Computed values

| Formula | Space group | Case | Functional | IP [eV] |
|---|---|---|---|---|
| FeC₆H₂O₄N₂·2H₂O(110) | P1̄ | O-terminated, with 2 H beneath, from the bulk band edges | r2SCAN+rVV10 | 5.18 |
| copper(II) selenate (CuSeO₄) | P2₁/m | (120)-oriented surface, O-terminated, with O beneath, from the bulk band edges | HSE06 | 9.21 |
| CH5B9Br5Cs | P4/nmm | (100) surface, ending in H over 2 Br and B, from the bulk band edges | r2SCAN+rVV10 | 6.85 |
| Sb3AsTe6 | P21/m | (10-2) surface, ending in Te over Te and Te, from the bulk band edges | HSE06 | 4.77 |
| MgAlO₅P(110) | P2₁/c | O-terminated, with O, O and P beneath, from the bulk band edges | HSE06 | 11.10 |
| In₂Ag₂SeS₃(110) | C2 | Ag-terminated, with S beneath, from the bulk band edges | HSE06 | 6.01 |
| IrGaS(011) | Pmn2₁ | S-terminated, with Ir beneath, from the bulk band edges | r2SCAN | 5.53 |
| zirconium molybdate (ZrMo₂O₈) | Pmn2₁ | (120)-oriented surface, O-terminated, with O, O (out of MoO), a half-occupied layer of O, MoO, Mo (out of MoO), Zr and O beneath, from the bulk band edges | HSE06 | 9.92 |
| Hg₃MgTe₄(210) | P4̄3m | terminated by a half-occupied layer of Hg, with a half-occupied layer of Te, Mg (out of MgHg) and 2 Te beneath, from the bulk band edges | HSE06 | 5.32 |
| BaCo(SeO3)2 | Pnma | (101) surface, ending in Ba over 2 O, from the bulk band edges | HSE06 | 5.93 |
| GaCuTeS(010) | Cc | Cu-terminated, with TeS beneath, from the bulk band edges | r2SCAN | 5.05 |
| HgMg₃Se₄(100) | Pmn2₁ | Mg₂Se₂-terminated, with MgHgSe₂ beneath, from the bulk band edges | HSE06 | 6.52 |
| CaZrAs₂O₈(112) | I4̄m2 | terminated by 2 O, with O beneath, from the bulk band edges | HSE06 | 8.36 |
| TiHf₃O₈(101) | I4̄2m | O-terminated, with Hf beneath, from the bulk band edges | r2SCAN | 6.39 |
| SnCrO₄(111̄) | P2₁/c | O-terminated, with O and Cr₂Sn₂O₄ beneath, from the bulk band edges | r2SCAN | 6.02 |
| Ag₂PdS₂O₈(011) | P1̄ | Ag-terminated, with O beneath, from the bulk band edges | r2SCAN | 6.15 |
| WLu₂O₆(001) | P2/c | terminated by a half-occupied layer of Lu, with 2 O beneath, from the bulk band edges | r2SCAN | 6.47 |
| TiBaOF₄(010) | Pbcm | terminated by 3 F, with Ba beneath, from the bulk band edges | r2SCAN | 6.82 |
| Ge₃PO₄F₃(11̄1) | P1 | terminated by O (out of OF), with GeOF beneath, from the bulk band edges | HSE06 | 7.87 |
| GaCu₂BSe₄(101) | I4̄ | Se-terminated, with Ga beneath, from the bulk band edges | HSE06 | 5.57 |
| gugiaite (BeCa₂Si₂O₇) | - | (101)-oriented surface, O-terminated, with Ca, 2 O, Si and BeO beneath, from the bulk band edges | r2SCAN | 6.84 |
| Zn₇MgO₈(112̄0) | P3m1 | MgZn₃O₄-terminated, with Zn₄O₄ beneath, from the bulk band edges | r2SCAN | 5.92 |
| Y2Be2GeO7 | P-421m | (201) surface, ending in half a plane of O over half a plane of O and O, from the bulk band edges | r2SCAN | 6.95 |
| ZnCu₂SiTeSe₃(110) | Cm | terminated by a half-occupied layer of Zn, with Se beneath, from the bulk band edges | HSE06 | 5.64 |